First-principles data

Ti on Hf's site in a stack of monoclinic HfO2(010) between Mo(110) electrodes, 2.6 Å from the terminating plane of the electrode at interface 1, local bonding 1 Mo + 5 O, density per area 9.4×10¹³ cm⁻²; LAK (remark: one site in one model); number of electrons donated to the metal gate by the defect, Bader partitioning -0.19; Bader charge of the Ti atom 2.03 e